YCu₂As₂O₄Se₂ in C2/m / r2SCAN meta-GGA / Im ε_inter at ħω = 3 eV: 4.4 / Im ε_inter at ħω = 5 eV: 4.8
LaSeS in I4/mmm / r2SCAN meta-GGA / Im ε_inter at ħω = 3 eV: 2.1 / Im ε_inter at ħω = 5 eV: 7.7
magnesium palladium indium antimonide Mg₂Pd₄InSb in R3̄m / r2SCAN meta-GGA / Im ε_inter at ħω = 0.5 eV: 57 / Im ε_inter at ħω = 0.75 eV: 29 / Im ε_inter at ħω = 1 eV: 19 / Im ε_inter at ħω = 1.25 eV: 11 / Im ε_inter at ħω = 1.5 eV: 6.6 / Im ε_inter at ħω = 2 eV: 4.0
Hf2Nb2Rh in I4/mmm / r2SCAN meta-GGA / Im ε_inter at ħω = 3 eV: 16 / Im ε_inter at ħω = 5 eV: 13
Ca₃Pd₃Ga₂ intermetallic in Cmcm / r2SCAN meta-GGA / Im ε_inter at ħω = 3 eV: 6.5 / Im ε_inter at ħω = 5 eV: 4.1
Ba7Pd2In2 in Cmmm / r2SCAN meta-GGA / Im ε_inter at ħω = 0.5 eV: 37 / Im ε_inter at ħω = 0.75 eV: 23 / Im ε_inter at ħω = 1 eV: 20 / Im ε_inter at ħω = 1.25 eV: 18 / Im ε_inter at ħω = 1.5 eV: 15 / Im ε_inter at ħω = 2 eV: 9.7
ZrNbSnC in P-3m1 / r2SCAN meta-GGA / Im ε_inter at ħω = 3 eV: 15 / Im ε_inter at ħω = 5 eV: 12
YRh₂Zn₂ intermetallic in P4/mbm / r2SCAN meta-GGA / Im ε_inter at ħω = 3 eV: 13 / Im ε_inter at ħω = 5 eV: 8.3
CoNiRh4Ga2 in P4/mmm / r2SCAN meta-GGA / Im ε_inter at ħω = 0.5 eV: 16 / Im ε_inter at ħω = 0.75 eV: 20 / Im ε_inter at ħω = 1 eV: 27 / Im ε_inter at ħω = 1.25 eV: 35 / Im ε_inter at ħω = 1.5 eV: 34 / Im ε_inter at ħω = 2 eV: 30
Au₄Zn₂Sn₃ intermetallic in C2/m / r2SCAN meta-GGA / Im ε_inter at ħω = 0.5 eV: 111 / Im ε_inter at ħω = 0.75 eV: 82 / Im ε_inter at ħω = 1 eV: 63 / Im ε_inter at ħω = 1.25 eV: 48 / Im ε_inter at ħω = 1.5 eV: 41 / Im ε_inter at ħω = 2 eV: 23
Mg₈RhCu₂ intermetallic in C2/m / r2SCAN meta-GGA / Im ε_inter at ħω = 0.5 eV: 102 / Im ε_inter at ħω = 0.75 eV: 62 / Im ε_inter at ħω = 1 eV: 39 / Im ε_inter at ħω = 1.25 eV: 24 / Im ε_inter at ħω = 1.5 eV: 17 / Im ε_inter at ħω = 2 eV: 17
barium americium osmium oxide Ba₂AmOsO₆ in Fm3̄m / r2SCAN meta-GGA / Im ε_inter at ħω = 3 eV: 0.64 / Im ε_inter at ħω = 5 eV: 2.3
rocksalt praseodymium monobismuthide / r²SCAN+rVV10 / Im ε_inter at ħω = 3 eV: 13 / Im ε_inter at ħω = 5 eV: 9.3
YPt₅Al intermetallic in P4/mmm / r2SCAN meta-GGA / Im ε_inter at ħω = 0.5 eV: 18 / Im ε_inter at ħω = 0.75 eV: 26 / Im ε_inter at ħω = 1 eV: 28 / Im ε_inter at ħω = 1.25 eV: 25 / Im ε_inter at ħω = 1.5 eV: 27 / Im ε_inter at ħω = 2 eV: 22
ScFeBC in P4/nmm / r2SCAN meta-GGA / Im ε_inter at ħω = 3 eV: 12 / Im ε_inter at ħω = 5 eV: 6.8
Sc₃PdGaAl₂Ge₂ in Amm2 / r2SCAN meta-GGA / Im ε_inter at ħω = 3 eV: 16 / Im ε_inter at ħω = 5 eV: 9.7